Calculated properties

## Ru at the Σ = 9 (221)[1-10] symmetric tilt grain boundary in bcc Mo, replacing Mo, 1.12 solute atoms per nm²
PBEsol + Landauer transport results
remark: the same calculation in r2SCAN missed its lab check on pure metals' clean boundaries; may not be converged
solute contribution to the specific grain boundary resistance: -0.004 fΩ m²
resistance–area product (RA): 0.842 fΩ m²
average electron reflection coefficient: 51.0 %
G/A (Landauer): 0.6062 ×10¹⁵ S/m²

## P at the (10-13)[1-210] symmetric tilt boundary in hexagonal close-packed Ru, replacing Ru, 4.5 solute atoms per nm²
PBEsol + Landauer transport results
remark: the same calculation in r2SCAN missed its lab check on pure metals' clean boundaries; may not be converged
solute contribution to the specific grain boundary resistance: 0.323 fΩ m²
resistance–area product (RA): 0.643 fΩ m²
average electron reflection coefficient: 52.9 %
G/A (Landauer): 0.8226 ×10¹⁵ S/m²